DFT results

crystal	system	functional	remark	initial-state gallium 1s core-electron binding energy minus its mean value in the film without defects [eV]	Ga 1s binding energy shift in the initial-state approximation, relative to the same atom without the defect [eV]
amorphous multicomponent oxide with In, Ga and Zn cations in a mole ratio of 1:4:1	Ga atom (bonded to 5 O; 2.90 Å from the defect) at an O vacancy holding one H (charge -1; as H on metal; the missing O was bonded to 2 Ga and 1 Zn; nearest metals Zn at 1.6 Å, Ga at 1.7 Å, Ga at 1.9 Å, Ga at 3.2 Å and Ga at 3.2 Å)	r2SCAN	not checked against measurements; a learned potential made the glass; metals trap two of the electrons, and in HSE06 such forms are almost never as stable as charge +1; without the cell's charged background, about 0.2 eV higher per unit of positive charge; with the core hole its sign may differ	-0.62	-0.42
a-Ga-Zn-O (cation ratio Ga:Zn = 2:1)	Ga atom (bonded to 4 O; 3.99 Å from the defect) at interstitial H (charge -1; as H on metal; nearest metals Ga at 1.6 Å, Zn at 1.8 Å, Ga at 3.0 Å, Ga at 3.1 Å and Ga at 3.2 Å)	r2SCAN	not checked against measurements; a learned potential made the glass; usually not the lowest form at this charge; includes a lasting rearrangement of the glass; without the cell's charged background, about 0.2 eV higher per unit of positive charge; with the core hole its sign may differ	0.16	0.07
a-Ga-Zn-O (cation ratio Ga:Zn = 5:1)	Ga atom (with a share of the trapped electrons; neighbours O at 1.92, 1.94 and 1.97 Å; nearest metal Ga at 2.48 Å; 1.56 Å from the defect) at an O vacancy with one H 2.9 Å away (charge -1; as H on metal; the missing O was bonded to 3 Ga; the metals nearest to the vacant site are Ga at 1.6 Å, Ga at 1.6 Å, Ga at 2.1 Å, Ga at 3.4 Å and Ga at 3.4 Å)	r2SCAN	not checked against measurements; a learned potential made the glass; metals trap two of the electrons; without the cell's charged background, about 0.2 eV higher per unit of positive charge; with the core hole its sign may differ	-0.12	-0.13
a-In-Ga-O (cation ratio In:Ga = 1:5)	Ga atom (bonded to 4 O; to 5 O without the defect; 1.95 Å from the defect) at an O vacancy (charge 0; the missing O was bonded to 4 Ga; nearest metals Ga at 1.5 Å, Ga at 2.0 Å, Ga at 2.3 Å, Ga at 2.4 Å and Ga at 3.3 Å)	r2SCAN	not checked against measurements; a learned potential made the glass; with the core hole its sign may differ	0.04	0.35
a-In-Ga-O (cation ratio In:Ga = 1:2)	Ga atom (bonded to 4 O; 2.84 Å from the defect) at interstitial H (charge -1; as H on metal; nearest metals Ga at 1.5 Å, Ga at 1.9 Å, Ga at 2.8 Å, In at 3.0 Å and Ga at 3.1 Å)	r2SCAN	not checked against measurements; a learned potential made the glass; usually not the lowest form at this charge; without the cell's charged background, about 0.2 eV higher per unit of positive charge; with the core hole its sign may differ	-0.06	0.10